Calculated properties

| compound | symmetry | case | method | remark | result |
|---|---|---|---|---|---|
| HfZrO<sub>4</sub> | Pc, No. 7 | Cu-for-Hf substitution, chemically ordered alloy, most stable configuration at every charge state | DD-r2SCAN | the supercell may bias an open shell's anisotropy; not checked against measurements | P<sub>min</sub> (q = -2, E<sub>F</sub> at VBM), lowest principal value of the elastic dipole tensor P<sub>ij</sub> (P > 0 for expansion) -2.8 eV; intermediate principal value of the force dipole tensor (elastic dipole, positive for dilation of the crystal) in the -2 charge state, E<sub>F</sub> at the valence band top 0.5 eV; maximum eigenvalue of the elastic dipole tensor P<sub>ij</sub> for q = -2 and E<sub>F</sub> = E<sub>VBM</sub> (positive = expansive) 8.2 eV |
| amorphous InGaO_x (In/Ga = 3/1) | - | O atom (bonded to 2 In and 1 Ga; 2.23 Å from the defect) at interstitial H (charge +1; as a hydroxyl; nearest metals In at 2.5 Å, In at 2.7 Å, In at 2.7 Å, In at 2.9 Å and In at 3.2 Å) | HSE06 on r2SCAN geometries | such values missed their lab check; a learned potential made the glass | C_Q (e²qQ/h) of ¹⁷O 5.05 MHz |
| clean 2×1 Si(001) with all top-layer sites occupied by germanium | - | reaction PH3(g) → PH2* + H* (dissociative adsorption) at the two atoms of one dimer (bare Ge and bare Ge), surface cell area 2.36 nm² | RPBE//r2SCAN+rVV10 | r2SCAN+rVV10 missed its lab check on barriers | surface reaction barrier from the adsorbed reactant, E<sub>act</sub> 0.89 eV; apparent barrier referenced to separated reactants 0.45 eV; reverse barrier 1.34 eV |
| the (33-61) twin boundary in WC-type WC | - | - | DFT-r2SCAN | not checked against measurements | work of separation from the relaxed surface energies of the pristine crystal 4.19 J/m^2; energy per unit area to cleave the defect-free crystal along the boundary planes 8.53 J/m^2 |
| *HN(CH<sub>3</sub>)<sub>2</sub> → *N(CH<sub>3</sub>)<sub>2</sub> + *H on t-WSi<sub>2</sub>(112) (tetragonal phase, Si-terminated) | - | - | harmonic transition-state theory on RPBE//rev-vdW-DF2 | - | base-10 logarithm of the forward reaction rate constant in s⁻¹ at 200 °C 4.1; base-10 logarithm of the forward reaction rate constant in s⁻¹ at 300 °C 5.7; base-10 logarithm of the forward reaction rate constant in s⁻¹ at 400 °C 6.8; base-10 logarithm of the per-site reverse rate constant in s⁻¹ at 300 °C and unit coverages -1.0; log10 of the reactive sticking coefficient at 300 °C -6.0 |
| methylated amorphous SiO2 (a model of SiOCH), with 2.8 Si-CH3 and 1.4 OH per nm², carrying the product of O-H* + WF6 → O-WF5* + HF | - | reaction WF5* + H2 → WHF4* + HF, 1.45 nm² cell, gas at 10 Pa | transition-state theory on rev-vdW-DF2//r2SCAN+rVV10 | not checked against measurements; one patch of a glass that a learned potential made; the slab may have a lower form | activation energy of the reaction from the adsorbed state, from the local Arrhenius slope at 250 °C 1.78 eV; lg(k/s⁻¹) for the reaction starting from the adsorbed state, 250 °C -7.7; log10 k<sub>r</sub> (reverse reaction, k<sub>r</sub> in s⁻¹) at 250 °C 10.2; log10 of the reactive sticking probability at 250 °C -20.0 |
| HfF<sub>4</sub> (-111) | - | ligand transfer F* + Hhfac → hfac* + HF, which hands hfac to a top Hf atom (originally bonded to 6 F), surface unit cell of 1.78 nm² | transition-state theory on HSE06-D3(BJ)//r2SCAN+rVV10 | r2SCAN+rVV10 missed its lab check on barriers | log10 of the rate coefficient in s⁻¹ for crossing the activation barrier from the adsorbed state, 150 °C 4.8; log10 of the rate coefficient in s⁻¹ for crossing the activation barrier from the adsorbed state, 250 °C 6.3; log10 of the rate coefficient in s⁻¹ for crossing the activation barrier from the adsorbed state, 350 °C 7.2 |
| reaction Ta(N(CH3)2)2* → Ta(CH3NCH2)(N(CH3)2)* + H* on Si-terminated TaSi2(10-12) | - | - | optB88-vdW//rev-vdW-DF2 | this method puts whole depositions too far uphill | reaction energy with each species adsorbed separately 0.10 eV |